DFT results

Formula; Symmetry; Functional; Calculated Eg [eV]
HgNa₄As₂; R3̄m; r2SCAN; 0.95